At the r2SCAN+rVV10 level, Na₂BaPbBr₆ in No. 146 shows a ΔE(VB1–VB2) of 0.46 eV. At the r2SCAN+rVV10 level, Sc₄SnTe₄ in No. 12 shows an average partial charge on scandium by Bader partitioning of 1.62 e, an average partial charge on tin by Bader partitioning of -1.70 e and an average partial charge on tellurium by Bader partitioning of -1.19 e. At the DFT-r2SCAN level, La₂CCl in No. 166 shows a La 5d projected DOS at the Fermi level (states/eV per La atom) of 0.70, a La 4f projected DOS at the Fermi level (states/eV per La atom) of 0.067, a C 2p projected DOS at the Fermi level (states/eV per C atom) of 0.045 and a Cl 3p projected DOS at the Fermi level (states/eV per Cl atom) of 0.028. According to DFT-r2SCAN, La₃Cu₂Zn in No. 65 has a Zn NQCC (absolute value) of 3.04 MHz and a maximum zinc nuclear quadrupole resonance (NQR) frequency of 0.885 MHz. At the r2SCAN shifted to the HSE06 gap level, ZnPt3O6 in Cmmm shows a refractive index in the long-wavelength limit of 3.06, an ion-clamped dielectric constant of 9.36, an optical constant n at 589 nm of 3.01, a long-wavelength birefringence of 0.468, an optical anisotropy Δn (589 nm) of 0.542 and a threshold energy for direct absorption of 1 per micrometer of 1.38 eV. At the r2SCAN+U level, TlHgPuBr₆ in No. 163 shows an enthalpy of formation of -1.26 eV per atom. According to DFT-r2SCAN, Ti₂TaRh in No. 123 has a closest Ti–Rh contact distance of 2.69 Å and a closest Ti–Ta contact distance of 2.82 Å. According to DFT-r2SCAN, TiRhCuZn in No. 119 has an absorption cross section per unit volume of a small sphere in water from 400 to 700 nm of 11 μm²/μm³ and an absorption cross section per unit volume of a small sphere in water from 700 to 1350 nm of 3.8 μm²/μm³.